Computed values

hydroxylated m-HfO2(001) with 7.6 bridging OH per nm², reaction O-H* + O-TiCl3* → (O)2TiCl2* + HCl (later ligand exchange; following O-H* + TiCl4 → O-TiCl3* + HCl; the grafted Ti is bonded to two O and one OH of the surface), slab area 1.06 nm² per cell
functional: rev-vdW-DF2//r2SCAN+rVV10
remark: r2SCAN+rVV10 missed its lab check on barriers; no saddle was found
energy barrier: 1.97 eV

Si3H8* → SiH3SiHSiH3* + H* on O-precovered, Si-terminated tetragonal WSi2(112) (12.9 O/nm²), cell cross-section 1.24 nm^2
functional: harmonic transition-state theory on r2SCAN+rVV10//rev-vdW-DF2
remark: the same calculation in rev-vdW-DF2 missed its lab check on clean surfaces' barriers; the surface itself rearranges; may include a further rebuilding of the surface
log10 of the reverse rate constant in s⁻¹ at 300 °C, per site at unit coverages: -1.1
log10(s_r) at 300 °C, with s_r the reactive sticking coefficient without blocking by the layer: -9.0

4H-SiC in P63mc, Be on Si's site next to Sc on Si's site, 4H polytype, charge 0, spin 1/2, on the quasi-cubic site of Si and the quasi-cubic site of Si, about C1 symmetry
functional: PBEsol on HSE06 geometries
total net spin on beryllium atoms: 0.10 electrons
total net spin on carbon atoms: 0.70 electrons
total net spin on scandium atoms: 0.03 electrons
total net spin on silicon atoms: 0.17 electrons

a-Ga-Zn-O (cation ratio Ga:Zn = 1:5), O atom (bonded to 1 Ga and 3 Zn at 1.89 to 2.09 Å), pristine, quenched model 4
functional: HSE06 on r2SCAN geometries
remark: such values missed their lab check; a learned potential made the glass
nuclear quadrupole coupling constant C_Q of ¹⁷O: -0.95 MHz

atomic H adsorbed on Rh(111) precovered with 1.3 hfac per nm², 1.57 nm² cell, hfac: hexafluoroacetylacetonate
functional: r2SCAN+rVV10//rev-vdW-DF2
remark: the same calculation in rev-vdW-DF2 missed its lab check on clean surfaces; the slab's lower magnetic state isn't used; the clean surface's cell may differ in width
adsorption energy relative to that on the clean surface (positive = destabilized): 0.03 eV

splitting of the Ge–N bond of GeF3-NH2 (a molecular model of the oxidised surface of germanium nitride) on reaction with HF in water, associative attack at 1 molar etchant, with 3 more water molecules included explicitly
functional: ωB97M-V/SMD//B3LYP-D4
remark: this method missed its lab check; the change with temperature is unreliable
Gibbs free energy of activation ΔG‡ at 80 °C for the greatest climb from the reactants or any previously reached minimum: 93.7 kJ mol⁻¹
base-10 logarithm of the per-bond Eyring rate in s⁻¹ at 80 °C and an etchant concentration of 1 mol L⁻¹: -1.0

InGaZnO4 (amorphous, low density, 5.24 g/cm³), Ga atom (bonded to 5 O; 3.93 Å from the defect) at an O vacancy with one H 2.3 Å away (charge +1; as H on metal; the missing O was bonded to 1 In, 1 Ga and 1 Zn; the metals nearest to the vacant site are In at 2.1 Å, Zn at 2.4 Å, Ga at 3.3 Å, In at 3.5 Å and Zn at 3.7 Å)
functional: HSE06 on r2SCAN geometries
remark: such values missed their lab check; a learned potential made the glass; includes a lasting rearrangement of the glass
⁷¹Ga quadrupole coupling constant (C_Q): 18.1 MHz

chlorine-terminated silicon (100) in the 2×1 reconstruction (one Cl at each end of every dimer), one impact of a neutral 75 eV Ar atom, normal incidence at 0 K, aimed 0.1 Å off the highest Si, the path missing an Cl 1.9 Å above the top by 0.75 Å and a top-level Si by 0.10 Å, when the force on the projectile is largest
functional: r2SCAN+rVV10 on r2SCAN geometries
remark: not checked against measurements; one trajectory, not a mean
potential energy change ΔE_pot from the resting slab and far-off projectile: 26.00 eV

theta-Al2O3 in C2/m, interstitial Pt, in the lowest form on its migration path
functional: r2SCAN meta-GGA
remark: not checked against measurements
relaxation volume in charge state 0: 19.6 Å3

a-Ga-Zn-O (cation ratio Ga:Zn = 1:1), mean spectrum of 8 random O atoms, defect-free quenched configuration #4, spectral broadening 1 eV, measured ZnO peak used as the energy calibration standard
functional: r2SCAN with a full core hole
remark: such values missed their lab check; a learned potential made the glass
onset energy of the oxygen K-edge NEXAFS spectrum at the 0.25 Mb level: 532.42 eV
intensity-weighted mean energy of the O K-edge absorption (528–548 eV): 538.79 eV
oxygen K-shell absorption peak energy E_p (only peak): 534.9 eV

Mo in Im-3m, No. 229, Cu-F pair (Cu on Mo's site and F off-centre on a vacant Mo site), 108-site cell, d_pair = 3.29 Å, site-to-site distance 2.73 Å, 1 host neighbor in common, CN(F–Mo) = 5
functional: PBEsol on rescaled r2SCAN geometries
remark: the same calculation in r2SCAN missed its lab check on indium's pairs in Cu and Ag; may include binding to the vacancy beside F; the interaction reaches far, so further shells and periodic images may matter
binding energy E_b (positive values indicate an attractive interaction): 0.197 eV

a-Ga-Zn-O (cation ratio Ga:Zn = 5:1), O atom (bonded to 3 Ga; to 2 Ga without the defect; 3.09 Å from the defect) at an O vacancy with one H 2.0 Å away (charge -1; as H on metal; the missing O was bonded to 3 Ga; the metals nearest to the vacant site are Ga at 1.2 Å, Ga at 1.5 Å, Ga at 2.9 Å, Ga at 3.3 Å and Ga at 3.5 Å)
functional: HSE06 on r2SCAN geometries
remark: such values missed their lab check; a learned potential made the glass; metals trap two of the electrons; includes a lasting rearrangement of the glass
nuclear quadrupole coupling constant C_Q of ¹⁷O: 6.23 MHz

rock salt MgO, (Ga_Mg + V_Mg) complex, charge +1, spin 1, about C2v symmetry, nucleus: O with 5 Mg at 2.02 to 2.06 Å, 3.06 Å from the atom with the most spin, mean of 2 alike
functional: HSE06 hybrid DFT
¹⁷O isotropic hyperfine coupling constant: -3.34 MHz
electron–nuclear dipolar coupling constant T for ¹⁷O (A∥ = A_iso + 2T): -2.72 MHz
e²qQ/h for ¹⁷O: -0.66 MHz
η_EFG: 0.78
N↑ − N↓ in the atom's Voronoi cell: 0.059 electrons
l = 0 projected spin population in the atom's PAW sphere: 0.001 electrons

6-atom Re cluster on the bare TaC(100) surface, before reaction with the surface
functional: RPBE
remark: the same calculation in r2SCAN+rVV10 missed its lab check
energy of the heaped or upright form relative to the flat-lying form: 0.01 eV

hydroxylated rutile SnO2(110), with 4.7 terminal OH and 4.7 bridging OH per nm², reaction O-H* + Sn(tBu)(NMe2)3 → O-Sn(tBu)(NMe2)2* + HNMe2 (first ligand exchange), 1.29 nm² cell
functional: rev-vdW-DF2//r2SCAN+rVV10
remark: r2SCAN+rVV10 missed its lab check on barriers; no saddle was found; sensitive to the slab's thickness; the barrier from the intact adsorbed state is unknown
ΔE‡_overall, largest rise from any state to a subsequent one, desorption step included: 0.76 eV

Cu in Fm-3m, No. 225, randomly placed Ru atoms on Cu sites, 5.8 defects per 100 lattice sites
functional: DFT (PBEsol)
density: 9.52 g/cc
ΔV/V_0 vs. the defect-free crystal with equal site count (uncertainty ≥ 0.5 percentage points): 1.7 %